Formula, Space group, System, Method, Remark, Result
"splitting of surface-bound CH3CH2CH3 into surface-bound CH3CH2CH2 and one hydrogen adatom on the silicon/titanium-terminated (131) face of C54 TiSi2 (a-axis shortest, c-axis longest)", -, -, r2SCAN+rVV10//rev-vdW-DF2, "the same calculation in rev-vdW-DF2 missed its lab check; the barrier may be too low, as DFT didn't follow the whole path", "E_TS − E_IS, with the adsorbed reactant as initial state 0.91 eV; transition-state level on the energy profile, with the gas-phase reactant as zero 0.16 eV"
the gas-phase reaction GaH2(NHtBu) → GaH2 + NHtBu, -, -, a collision-limit estimate on PBE0-D3(BJ), not checked against measurements, upper bound on log10(k∞/s⁻¹) at 200 °C -19.7; upper bound on log10(k∞/s⁻¹) at 300 °C -12.9; upper bound on log10(k∞/s⁻¹) at 400 °C -8.2
amorphous InGaO_x (In/Ga = 1/1), -, "O atom (bonded to 2 In and 1 Ga; 3.41 Å from the defect) at interstitial H (charge -1; as a hydroxyl; nearest metals Ga at 2.3 Å, In at 2.5 Å, In at 2.8 Å, In at 3.1 Å and In at 3.4 Å)", HSE06 on r2SCAN geometries, "such values missed their lab check; a learned potential made the glass; metals trap two of the electrons, and in HSE06 such forms are almost never as stable as charge +1; includes a lasting rearrangement of the glass", NQCC C_Q for ¹⁷O 4.85 MHz
CoAl, Pm-3m, "free-standing 1.06 nm diameter [111] nanowire, 38 atoms per repeat, as Al19Co19", r2SCAN on rescaled PBEsol geometries, -, "largest atomic moment, m_max 1.28 μB; lowest site magnetic moment (largest moment taken as positive) -0.16 μB; net magnetic moment per 38-atom cell (sum of atomic moments) 12.68 μB"
gas-phase reaction Al(CH3CH(CH2)CH3)2(acac) → AlH(CH3CH(CH2)CH3)(acac) + CH3C(CH2)CH3, -, acac: acetylacetonate, transition-state theory on ωB97M(2)//PBE0-D3(BJ) with Lindemann falloff, the same calculation in ωB97M-V missed its lab check on main-group rates, log10(k/s⁻¹) at 300 °C and 100 Pa N2 -5.4
zinc-blende GaP, No. 216, "vacancy on the phosphorus sublattice, charge +2, spin 1/2, about C3v symmetry, nucleus: Ga with 4 P at 2.35 to 2.40 Å, 6.84 Å from the atom with the most spin, mean of 3 alike", PBEsol on HSE06 geometries, this charge is never the stable one, net spin within the atom's Voronoi cell 0.004 electrons
C15b Be5Au, -, at the r2SCAN equilibrium geometry, hybrid DFT (HSE06), -, ρ₀λ product (constant mean free path approximation) 13.4 ×10⁻¹⁶ Ω m²
Al-doped tetragonal (P42/nmc) Hf0.5Zr0.5O2 with Al on 6.25% of cation sites and compensating vacancies on 1.56% of O sites, -, "epitaxially strained to the (001) plane of the polar phase at 0% biaxial strain, in its own lowest-energy orientation, single Hf15Zr15Al2O63 SQS", DFT (r2SCAN), "the same calculation in r2SCAN+rVV10 missed its lab check; the tetragonal cell is distorted, and is tetragonal only on average", relative energy with respect to the ferroelectric Pca2_1 film 11.8 meV per formula unit
amorphous In-Ga oxide (In:Ga = 3:1), -, "In atom (neighbours O at 2.08, 2.16, 2.22, 2.24 and 2.31 Å; H at 1.96 Å; nearest metal In at 3.04 Å; 1.96 Å from the defect) at an O vacancy holding one H (charge +1; as H on metal; the missing O was bonded to 3 In and 1 Ga; nearest metals In at 2.0 Å, In at 2.2 Å, In at 2.3 Å, Ga at 2.9 Å and In at 3.7 Å)", LAK on r2SCAN geometries, "such values missed their lab check, which had only other elements; a learned potential made the glass", C_Q(¹¹⁵In) -200 MHz; EFG tensor asymmetry 0.32
O at the Σ13 (31-40)[0001] symmetric tilt grain boundary in hcp Ru, -, "in the boundary plane on an Ru site, 1 solute per 0.83 nm²", DFT (r2SCAN), this method missed its lab check; the solute relaxes over 1 Å off that site, "solute binding energy relative to an interstitial site in bulk Ru, negative if bound -1.26 eV"
gas-phase reaction SiI3OH → SiI2OH + I, -, -, a collision-limit estimate on CCSD(T)//PBE0-D3(BJ) with Lindemann falloff, not checked against measurements, decadic logarithm of the maximum rate coefficient in s⁻¹ at 300 °C in 100 Pa of N2 -9.6
"SiOCH model surface of methylated a-SiO2 (2.8 Si-CH3/nm², 1.4 OH/nm²)", -, "reaction O-H* + TiBr4 → O-TiBr3* + HBr, 1.45 nm² surface unit cell, gas-phase pressure of 10 Pa", transition-state theory on r2SCAN+rVV10, this method missed its lab check on sticking probabilities; one patch of a glass that a learned potential made; the slab may have a lower form, "log10(net TOF / s⁻¹) at 150 °C, without competing reactions 0.3; log10(net TOF / s⁻¹) at 250 °C, without competing reactions 0.1; log10(net TOF / s⁻¹) at 350 °C, without competing reactions 0.0; log10(net TOF / s⁻¹) at 450 °C, without competing reactions -0.1"